At the r2SCAN meta-GGA level, TlNiGaF6 in P312 shows a magnetization M of 0.22 μB per atom.